Calculated properties

r2SCAN meta-GGA run on defect-free O site near the all-amorphous interface of HfO₂ on InGaZnO₄, 2.7 Å into the amorphous InGaZnO4 from interface 1, total charge +1, reaction: O-H → H on another O, sought towards the channel's middle (remark: one path at one site in one model; may include a change elsewhere in the stack; not checked against measurements) finished: forward barrier = 0.79 eV, reverse barrier = 0.34 eV, reaction energy (final less initial state) = 0.44 eV
HISS run on Si dangling bond (three C back bonds) near the interface of SiO₂ with the polar faces of 4H-SiC, 0.8 Å into the 4H-SiC from interface 1, the Si face, (0001), of 4H-SiC against SiO2, total charge -1, reaction: Si-H + H in a bond of the channel → bare Si + H2 (remark: one path at one site in one model; the bonds that change differ from those named; an end point may not be fully relaxed; more than one step, with one saddle converged; the reactants have a lower arrangement; the same calculation in HSE06 missed its lab check) finished: forward barrier = 0.35 eV